Computed values

| Formula | Space group | System | Functional | Remark | Result | lab value |
|---|---|---|---|---|---|---|
| MgGaF5 | P-1 | - | DFT (PBEsol) | doubtful | directionally averaged hole effective mass (harmonic mean) 3.540 m_e; isotropic Poisson ratio (VRH) 0.180 | - |
| ScB2N3 | Amm2 | - | DFT (r2SCAN) | doubtful | directionally averaged hole effective mass (harmonic mean) 1.566 m_e | - |
| C6H3I3 | P212121 | 6 GPa | rev-vdW-DF2 | - | directionally averaged hole effective mass (harmonic mean) 1.002 m_e | - |
| Li2HgSiSe3Te | P1 | ordered, space group P1, 50% unlike pairs | HLE16 | doubtful | directionally averaged hole effective mass (harmonic mean) 1.222 m_e | - |
| Sb2SeS2 | - | atomically thin sheet, biaxially strained in plane by +1.5% | PBEsol+D3(BJ) | - | directionally averaged hole effective mass (harmonic mean) 0.739 m_e | - |
| CaK2I4 | C2/m | on the lattice of CaTl2I4 | hybrid DFT (HSE06) | doubtful | directionally averaged hole effective mass (harmonic mean) 1.163 m_e | - |
| cinnabar-type HgSe | - | lattice fixed to that of HgS | r²SCAN+D3(BJ) | doubtful | directionally averaged hole effective mass (harmonic mean) 0.752 m_e | unstrained HgSe (zinc blende, F-43m): hole mass 0.78 m_e (single value) |
| Ba2TlNbO6 | R-3 | uniaxial strain ∥ [0001]: +0.8% | mBJ | doubtful | directionally averaged hole effective mass (harmonic mean) 0.761 m_e | - |